Task: estimate the r2SCAN+rVV10 result for In and Gd co-doped wurtzite AlN (4.17% and 4.17% of cation sites, respectively) (zero external stress, random alloy modelled by one Al<sub>44</sub>In<sub>2</sub>Gd<sub>2</sub>N<sub>48</sub> SQS, no domain walls).
Answer: frozen-ion piezoelectric stress coefficient e33 -0.48 C/m2, e33^int 2.00 C/m2 and clamped-ion C33 449 GPa

Q: What does r2SCAN+rVV10 give for La-doped polar orthorhombic Hf<sub>0.5</sub>Zr<sub>0.5</sub>O<sub>2</sub> (Pca2₁) with La on 6.25% of cation sites and charge-compensating vacancies on 1.56% of O sites (ε<sub>biax</sub> = -3%, (111) film, one Hf<sub>15</sub>Zr<sub>15</sub>La<sub>2</sub>O<sub>63</sub> SQS, monodomain, axes: 1 long, 3 along P (P = 0 in fluorite))?
A: The frozen-ion piezoelectric stress coefficient e33 is 0.61 C/m2, the e33^int is -2.86 C/m2 and the clamped-ion C33 is 464 GPa.